RhCo₄ (R3̄m); DFT (PBEsol); incompressibility 239 GPa
Y₃CoNi₂ (P4/mmm); DFT (PBEsol); incompressibility 94 GPa
SrPtWO₆ (P312); PET-OMAD-S (machine-learned potential); incompressibility 103 GPa
TiPtAg (P4/nmm); DFT (PBEsol); incompressibility 166 GPa
CaLaZnTaO₆ (Cm); r2SCAN meta-GGA; incompressibility 158 GPa
CaCuN (P4₂/mmc); PET-MAD-S 1.6 (machine-learned potential); incompressibility 98 GPa
ZrNbCu₂Si₄ (P4mm); DFT (PBEsol); incompressibility 160 GPa
SrFe2C2 (I4/mmm); HSE06 hybrid DFT; incompressibility 137 GPa
Co2PdSn4 (R-3m); DFT (PBEsol); incompressibility 121 GPa
Ag₅InF₈ (I4̄); r2SCAN meta-GGA; incompressibility 79 GPa
Sr₂Al₃ (Fdd2); DFT (PBEsol); incompressibility 40 GPa
Mg₃Zn₅S₇Se (P3m1); PET-MAD-S 1.6 (machine-learned potential); incompressibility 66 GPa